First-principles data

- δ′-NbN (P63/mmc), r2SCAN structure: PBEsol Sharvin conductance per unit area through the (0001) plane 0.386 ×10¹⁵ S/m², Sharvin conductance per unit area through the (10-10) plane 0.299 ×10¹⁵ S/m², Sharvin conductance per unit area through the (11-20) plane 0.309 ×10¹⁵ S/m², Sharvin conductance per unit area through the (10-11) plane 0.330 ×10¹⁵ S/m²
- B20 GaPt, r2SCAN structure: PBEsol Sharvin conductance per unit area through the (001) plane 0.287 ×10¹⁵ S/m², Sharvin conductance per unit area through the (110) plane 0.285 ×10¹⁵ S/m², Sharvin conductance per unit area through the (111) plane 0.291 ×10¹⁵ S/m²
- CsCl-type PbLi: PBEsol (remark: not checked against measurements; the lattice has imaginary phonons at 295 K in one or more functionals) Sharvin conductance per unit area through the (001) plane 0.792 ×10¹⁵ S/m², Sharvin conductance per unit area through the (110) plane 0.910 ×10¹⁵ S/m², Sharvin conductance per unit area through the (111) plane 0.995 ×10¹⁵ S/m², average Sharvin conductance per unit area over all plane orientations 0.902 ×10¹⁵ S/m²
- Al3Pd5 (Pbam, #55), r2SCAN structure, axes c < a < b: PBEsol Sharvin conductance per unit area through the (001) plane 0.465 ×10¹⁵ S/m², Sharvin conductance per unit area through the (100) plane 0.399 ×10¹⁵ S/m², Sharvin conductance per unit area through the (010) plane 0.420 ×10¹⁵ S/m², Sharvin conductance per unit area through the (110) plane 0.402 ×10¹⁵ S/m², Sharvin conductance per unit area through the (101) plane 0.432 ×10¹⁵ S/m², Sharvin conductance per unit area through the (011) plane 0.467 ×10¹⁵ S/m²
- Ni2CaSi2 (I4/mmm, #139), r2SCAN structure: LAK Sharvin conductance per unit area through the (001) plane 0.634 ×10¹⁵ S/m², Sharvin conductance per unit area through the (100) plane 0.831 ×10¹⁵ S/m², Sharvin conductance per unit area through the (110) plane 0.795 ×10¹⁵ S/m², Sharvin conductance per unit area through the (101) plane 0.827 ×10¹⁵ S/m², Sharvin conductance per unit area through the (111) plane 0.806 ×10¹⁵ S/m²
- Rh3YC (Pm-3m, #221), r2SCAN structure: r2SCAN Sharvin conductance per unit area through the (001) plane 0.112 ×10¹⁵ S/m², Sharvin conductance per unit area through the (110) plane 0.0983 ×10¹⁵ S/m², Sharvin conductance per unit area through the (111) plane 0.0989 ×10¹⁵ S/m²
- TiPtSi (Pnma), r2SCAN structure, axes b < a < c: LAK Sharvin conductance per unit area through the (001) plane 0.0784 ×10¹⁵ S/m², Sharvin conductance per unit area through the (100) plane 0.0630 ×10¹⁵ S/m², Sharvin conductance per unit area through the (010) plane 0.0874 ×10¹⁵ S/m², Sharvin conductance per unit area through the (110) plane 0.0831 ×10¹⁵ S/m², Sharvin conductance per unit area through the (101) plane 0.0677 ×10¹⁵ S/m², Sharvin conductance per unit area through the (011) plane 0.0858 ×10¹⁵ S/m²
- In8RhLa2 (P4/mmm, #123), r2SCAN structure: r2SCAN+SOC Sharvin conductance per unit area through the (001) plane 0.269 ×10¹⁵ S/m², Sharvin conductance per unit area through the (100) plane 0.451 ×10¹⁵ S/m², Sharvin conductance per unit area through the (110) plane 0.473 ×10¹⁵ S/m², Sharvin conductance per unit area through the (101) plane 0.440 ×10¹⁵ S/m², Sharvin conductance per unit area through the (111) plane 0.461 ×10¹⁵ S/m²
- bcc Mg: r2SCAN (remark: not checked against measurements; the lattice has imaginary phonons at 295 K in one or more functionals) Sharvin conductance per unit area through the (001) plane 0.801 ×10¹⁵ S/m², Sharvin conductance per unit area through the (110) plane 0.822 ×10¹⁵ S/m², Sharvin conductance per unit area through the (111) plane 0.832 ×10¹⁵ S/m², average Sharvin conductance per unit area over all plane orientations 0.825 ×10¹⁵ S/m²
- LaNiP (P63/mmc), r2SCAN structure: LAK Sharvin conductance per unit area through the (0001) plane 0.160 ×10¹⁵ S/m², Sharvin conductance per unit area through the (10-10) plane 0.325 ×10¹⁵ S/m², Sharvin conductance per unit area through the (11-20) plane 0.325 ×10¹⁵ S/m², Sharvin conductance per unit area through the (10-11) plane 0.319 ×10¹⁵ S/m²
- BaGe (Cmcm), r2SCAN structure, axes c < a < b: HSE06 Sharvin conductance per unit area through the (111) plane 0.112 ×10¹⁵ S/m²
- NiHf6Sb2 (P-62m, #189), r2SCAN structure: PBEsol Sharvin conductance per unit area through the (0001) plane 0.758 ×10¹⁵ S/m², Sharvin conductance per unit area through the (10-10) plane 0.166 ×10¹⁵ S/m², Sharvin conductance per unit area through the (11-20) plane 0.165 ×10¹⁵ S/m², Sharvin conductance per unit area through the (10-11) plane 0.673 ×10¹⁵ S/m²
- D019 Mg0.75Cd0.25, r2SCAN structure: PBEsol Sharvin conductance per unit area through the (0001) plane 0.528 ×10¹⁵ S/m², Sharvin conductance per unit area through the (10-10) plane 0.570 ×10¹⁵ S/m², Sharvin conductance per unit area through the (11-20) plane 0.587 ×10¹⁵ S/m², Sharvin conductance per unit area through the (10-11) plane 0.575 ×10¹⁵ S/m²
- LaCuPb (P63/mmc), r2SCAN structure: r2SCAN+SOC Sharvin conductance per unit area through the (0001) plane 0.0806 ×10¹⁵ S/m², Sharvin conductance per unit area through the (10-10) plane 0.134 ×10¹⁵ S/m², Sharvin conductance per unit area through the (11-20) plane 0.137 ×10¹⁵ S/m², Sharvin conductance per unit area through the (10-11) plane 0.126 ×10¹⁵ S/m²
- Tl2Sr (P63/mmc, #194), r2SCAN structure: PBEsol Sharvin conductance per unit area through the (0001) plane 0.203 ×10¹⁵ S/m², Sharvin conductance per unit area through the (10-10) plane 0.207 ×10¹⁵ S/m², Sharvin conductance per unit area through the (11-20) plane 0.210 ×10¹⁵ S/m², Sharvin conductance per unit area through the (10-11) plane 0.210 ×10¹⁵ S/m²
- V2AlC MAX phase (P63/mmc): LAK (remark: not checked against measurements) Sharvin conductance per unit area through the (0001) plane 0.328 ×10¹⁵ S/m², Sharvin conductance per unit area through the (10-10) plane 0.761 ×10¹⁵ S/m², Sharvin conductance per unit area through the (11-20) plane 0.761 ×10¹⁵ S/m², Sharvin conductance per unit area through the (10-11) plane 0.752 ×10¹⁵ S/m², average Sharvin conductance per unit area over all plane orientations 0.649 ×10¹⁵ S/m²
- Au2CaSi2 (I4/mmm, #139), r2SCAN structure: HSE06 Sharvin conductance per unit area through the (001) plane 0.541 ×10¹⁵ S/m², Sharvin conductance per unit area through the (100) plane 0.484 ×10¹⁵ S/m², Sharvin conductance per unit area through the (110) plane 0.471 ×10¹⁵ S/m², Sharvin conductance per unit area through the (101) plane 0.491 ×10¹⁵ S/m², Sharvin conductance per unit area through the (111) plane 0.474 ×10¹⁵ S/m²
- In2RhBa (Cmcm, #63), r2SCAN structure, axes a < c < b: HSE06 Sharvin conductance per unit area through the (111) plane 0.412 ×10¹⁵ S/m²
- RhNb (P2/m, #10): r2SCAN (remark: not checked against measurements; the lattice has imaginary phonons at 295 K in one or more functionals) Sharvin conductance per unit area through the (111) plane 1.03 ×10¹⁵ S/m², average Sharvin conductance per unit area over all plane orientations 0.965 ×10¹⁵ S/m²
- Na2Au (I4/mcm), r2SCAN structure: LAK Sharvin conductance per unit area through the (001) plane 0.668 ×10¹⁵ S/m², Sharvin conductance per unit area through the (100) plane 0.353 ×10¹⁵ S/m², Sharvin conductance per unit area through the (110) plane 0.316 ×10¹⁵ S/m², Sharvin conductance per unit area through the (101) plane 0.582 ×10¹⁵ S/m², Sharvin conductance per unit area through the (111) plane 0.536 ×10¹⁵ S/m²
- marcasite-type CoSb2, r2SCAN structure, axes c < a < b: PBEsol Sharvin conductance per unit area through the (001) plane 0.444 ×10¹⁵ S/m², Sharvin conductance per unit area through the (100) plane 0.209 ×10¹⁵ S/m², Sharvin conductance per unit area through the (010) plane 0.215 ×10¹⁵ S/m², Sharvin conductance per unit area through the (110) plane 0.211 ×10¹⁵ S/m², Sharvin conductance per unit area through the (101) plane 0.399 ×10¹⁵ S/m², Sharvin conductance per unit area through the (011) plane 0.400 ×10¹⁵ S/m²
- InNi2Lu2 (Cmmm, #65), r2SCAN structure, axes c < a < b: r2SCAN+SOC Sharvin conductance per unit area through the (001) plane 0.542 ×10¹⁵ S/m², Sharvin conductance per unit area through the (100) plane 0.623 ×10¹⁵ S/m², Sharvin conductance per unit area through the (010) plane 0.308 ×10¹⁵ S/m², Sharvin conductance per unit area through the (110) plane 0.615 ×10¹⁵ S/m², Sharvin conductance per unit area through the (101) plane 0.675 ×10¹⁵ S/m², Sharvin conductance per unit area through the (011) plane 0.547 ×10¹⁵ S/m²
- CuSe2 (Pa-3, #205), r2SCAN structure: r2SCAN+SOC Sharvin conductance per unit area through the (001) plane 0.463 ×10¹⁵ S/m², Sharvin conductance per unit area through the (110) plane 0.481 ×10¹⁵ S/m², Sharvin conductance per unit area through the (111) plane 0.504 ×10¹⁵ S/m²
- CaCuIn2 (Cmcm), r2SCAN structure, axes a < c < b: LAK Sharvin conductance per unit area through the (111) plane 0.412 ×10¹⁵ S/m²
- D022 NbAl3 (I4/mmm, #139), D022 structure: HSE06 (remark: not checked against measurements) Sharvin conductance per unit area through the (001) plane 0.0721 ×10¹⁵ S/m², Sharvin conductance per unit area through the (100) plane 0.0759 ×10¹⁵ S/m², Sharvin conductance per unit area through the (110) plane 0.0752 ×10¹⁵ S/m², Sharvin conductance per unit area through the (101) plane 0.0794 ×10¹⁵ S/m², Sharvin conductance per unit area through the (111) plane 0.0779 ×10¹⁵ S/m², average Sharvin conductance per unit area over all plane orientations 0.0789 ×10¹⁵ S/m²
- α-MoSi2: r2SCAN+SOC (remark: not checked against measurements) Sharvin conductance per unit area through the (001) plane 0.120 ×10¹⁵ S/m², Sharvin conductance per unit area through the (100) plane 0.108 ×10¹⁵ S/m², Sharvin conductance per unit area through the (110) plane 0.113 ×10¹⁵ S/m², Sharvin conductance per unit area through the (101) plane 0.126 ×10¹⁵ S/m², Sharvin conductance per unit area through the (111) plane 0.121 ×10¹⁵ S/m², average Sharvin conductance per unit area over all plane orientations 0.127 ×10¹⁵ S/m²
- SrCu2Ga (R-3m): r2SCAN (remark: not checked against measurements) Sharvin conductance per unit area through the (0001) plane 0.234 ×10¹⁵ S/m², Sharvin conductance per unit area through the (10-10) plane 0.741 ×10¹⁵ S/m², Sharvin conductance per unit area through the (11-20) plane 0.726 ×10¹⁵ S/m², Sharvin conductance per unit area through the (10-11) plane 0.724 ×10¹⁵ S/m², average Sharvin conductance per unit area over all plane orientations 0.610 ×10¹⁵ S/m²
- HfMoSi (Pnma), r2SCAN structure, axes b < a < c: LAK Sharvin conductance per unit area through the (111) plane 0.312 ×10¹⁵ S/m²
- Ta4GaSe8 (F-43m, #216), r2SCAN structure: r2SCAN+SOC Sharvin conductance per unit area through the (001) plane 0.123 ×10¹⁵ S/m², Sharvin conductance per unit area through the (110) plane 0.126 ×10¹⁵ S/m², Sharvin conductance per unit area through the (111) plane 0.124 ×10¹⁵ S/m²
- Tl2Pd (I4/mcm, #140), r2SCAN structure: LAK Sharvin conductance per unit area through the (001) plane 0.453 ×10¹⁵ S/m², Sharvin conductance per unit area through the (100) plane 0.514 ×10¹⁵ S/m², Sharvin conductance per unit area through the (110) plane 0.496 ×10¹⁵ S/m², Sharvin conductance per unit area through the (101) plane 0.472 ×10¹⁵ S/m², Sharvin conductance per unit area through the (111) plane 0.496 ×10¹⁵ S/m²
- Tl5Ca3 (Cmcm, #63), r2SCAN structure, axes b < a < c: PBEsol Sharvin conductance per unit area through the (001) plane 0.300 ×10¹⁵ S/m², Sharvin conductance per unit area through the (100) plane 0.299 ×10¹⁵ S/m², Sharvin conductance per unit area through the (010) plane 0.266 ×10¹⁵ S/m², Sharvin conductance per unit area through the (110) plane 0.296 ×10¹⁵ S/m², Sharvin conductance per unit area through the (101) plane 0.298 ×10¹⁵ S/m², Sharvin conductance per unit area through the (011) plane 0.290 ×10¹⁵ S/m²
- A15 Nb3Al (Pm-3n), r2SCAN structure: HSE06 (remark: the lattice has imaginary phonons at 295 K in one or more functionals) Sharvin conductance per unit area through the (001) plane 0.931 ×10¹⁵ S/m², Sharvin conductance per unit area through the (110) plane 1.00 ×10¹⁵ S/m², Sharvin conductance per unit area through the (111) plane 1.03 ×10¹⁵ S/m²